DFT results

Formula & Case & Theory & Remark & Result \\
\hline
one Ne atom on free-standing graphene with a ten-atom hole (two fused rings) whose 8 rim atoms each carry one H & - & r2SCAN+rVV10 & r2SCAN+rVV10 missed its lab check on the few such cases measured & ΔE_TS for permeation (vs. free gas) 0.036 eV; energy of the physisorbed state relative to the separated adsorbate and surface -0.067 eV; energy difference between the permeation transition state and the physisorbed state 0.103 eV \\
one Kr atom on free-standing pristine graphene & - & HSE06-D3(BJ) on r2SCAN+rVV10 geometries & r2SCAN+rVV10 missed its lab check on the few such cases measured; bonds of the sheet break open; partly strain, at r2SCAN+rVV10's lattice constant & ΔE_TS for permeation (vs. free gas) 20.18 eV; energy difference between the permeation transition state and the physisorbed state 20.32 eV \\
one Ne atom on free-standing monolayer 1H-WS2 with two S vacancies, one in each face and as close as they can be & - & HSE06-D3(BJ) on r2SCAN+rVV10 geometries & r2SCAN+rVV10 missed its lab check on the few such cases measured; bonds of the sheet break open; new bonds form within the sheet; partly strain, at r2SCAN+rVV10's lattice constant & ΔE_TS for permeation (vs. free gas) 6.61 eV; energy difference between the permeation transition state and the physisorbed state 6.66 eV \\
system of one Ar atom and a single unsupported 1H-MoS₂ sheet without defects & - & rev-vdW-DF2 on r2SCAN+rVV10 geometries & r2SCAN+rVV10 missed its lab check on the few such cases measured; partly strain, at r2SCAN+rVV10's lattice constant & ΔE_TS for permeation (vs. free gas) 12.73 eV; energy difference between the permeation transition state and the physisorbed state 12.82 eV \\
one H2 molecule on free-standing monolayer 1H-MoS2 with one Mo vacancy & - & HSE06-D3(BJ) on r2SCAN+rVV10 geometries & r2SCAN+rVV10 missed its lab check on the few such cases measured; one such state, which may not be the lowest & energy relative to the free gas (dissociated and chemisorbed) -1.38 eV \\
one H2S molecule on free-standing pristine hexagonal bilayer SiO2 & - & RPBE-D3(0) on r2SCAN+rVV10 geometries & r2SCAN+rVV10 missed its lab check on the few such cases measured; partly strain, at r2SCAN+rVV10's lattice constant & ΔE_TS for permeation (vs. free gas) 2.29 eV; energy difference between the permeation transition state and the physisorbed state 2.48 eV; barrier E_b from the well in the pore to the highest-energy point of the transit 1.79 eV \\
single CH₄ molecule on a suspended graphene membrane with one hydrogen-passivated pore (six atoms of one ring removed, 6 edge sites, one H per site) & - & HSE06-D3(BJ) on r2SCAN+rVV10 geometries & r2SCAN+rVV10 missed its lab check on the few such cases measured; partly strain, at r2SCAN+rVV10's lattice constant & ΔE_TS for permeation (vs. free gas) 2.82 eV; energy difference between the permeation transition state and the physisorbed state 2.99 eV \\
one Ne atom on free-standing monolayer h-BN with a triangular nine-atom hole (six B and three N) whose 9 rim atoms each carry one H & - & rev-vdW-DF2 on r2SCAN+rVV10 geometries & r2SCAN+rVV10 missed its lab check on the few such cases measured; partly strain, at r2SCAN+rVV10's lattice constant; only a gas that has settled in a well meets a barrier & ΔE_TS for permeation (vs. free gas) -0.008 eV \\
single He atom on a freestanding h-BN monolayer with one N vacancy & the relaxed defect's two sides differ, and one is called the upper & HSE06-D3(BJ) on r2SCAN+rVV10 geometries & r2SCAN+rVV10 missed its lab check on the few such cases measured; partly strain, at r2SCAN+rVV10's lattice constant & ΔE_TS for permeation (vs. free gas) 3.62 eV; barrier to pass through the sheet from its physisorption well on the upper side 3.64 eV \\
one He atom on free-standing monolayer 1H-MoS2 with one Mo vacancy & - & RPBE-D3(0) on r2SCAN+rVV10 geometries & r2SCAN+rVV10 missed its lab check on the few such cases measured; partly strain, at r2SCAN+rVV10's lattice constant & ΔE_TS for permeation (vs. free gas) 1.52 eV; energy difference between the permeation transition state and the physisorbed state 1.54 eV; barrier E_b from the well in the pore to the highest-energy point of the transit 0.75 eV \\
Kr/SiO₂ (one atom on a pristine free-standing hexagonal bilayer) & - & r2SCAN+rVV10 & r2SCAN+rVV10 missed its lab check on the few such cases measured & ΔE_TS for permeation (vs. free gas) 1.79 eV; energy of the physisorbed state relative to the separated adsorbate and surface -0.135 eV; ΔE (in-pore well, vs. free gas) 0.217 eV; energy difference between the permeation transition state and the physisorbed state 1.93 eV; barrier E_b from the well in the pore to the highest-energy point of the transit 1.57 eV \\
one He atom on free-standing graphene with a Stone-Wales defect & - & RPBE-D3(0) on r2SCAN+rVV10 geometries & r2SCAN+rVV10 missed its lab check on the few such cases measured; partly strain, at r2SCAN+rVV10's lattice constant & ΔE_TS for permeation (vs. free gas) 5.50 eV; energy difference between the permeation transition state and the physisorbed state 5.53 eV \\
one Xe atom on free-standing monolayer h-BN with a triangular nine-atom hole (six B and three N) whose 9 rim atoms each carry one H & - & rev-vdW-DF2 on r2SCAN+rVV10 geometries & r2SCAN+rVV10 missed its lab check on the few such cases measured; partly strain, at r2SCAN+rVV10's lattice constant & ΔE_TS for permeation (vs. free gas) 0.36 eV; energy difference between the permeation transition state and the physisorbed state 0.55 eV \\
one Ne atom on free-standing monolayer 1H-MoS2 with one Mo vacancy & - & HSE06-D3(BJ) on r2SCAN+rVV10 geometries & r2SCAN+rVV10 missed its lab check on the few such cases measured; partly strain, at r2SCAN+rVV10's lattice constant & ΔE_TS for permeation (vs. free gas) 2.23 eV; energy difference between the permeation transition state and the physisorbed state 2.28 eV; barrier E_b from the well in the pore to the highest-energy point of the transit 0.62 eV \\
one HCl molecule on free-standing monolayer h-BN with a six-atom hole (one ring) whose 6 rim atoms each carry one H & - & rev-vdW-DF2 on r2SCAN+rVV10 geometries & r2SCAN+rVV10 missed its lab check on the few such cases measured; partly strain, at r2SCAN+rVV10's lattice constant & ΔE_TS for permeation (vs. free gas) 1.71 eV; energy difference between the permeation transition state and the physisorbed state 1.96 eV \\
one He atom on free-standing pristine monolayer 1T-PtSe2 & - & RPBE-D3(0) on r2SCAN+rVV10 geometries & r2SCAN+rVV10 missed its lab check on the few such cases measured; bonds of the sheet break open; partly strain, at r2SCAN+rVV10's lattice constant & ΔE_TS for permeation (vs. free gas) 4.13 eV; energy difference between the permeation transition state and the physisorbed state 4.15 eV \\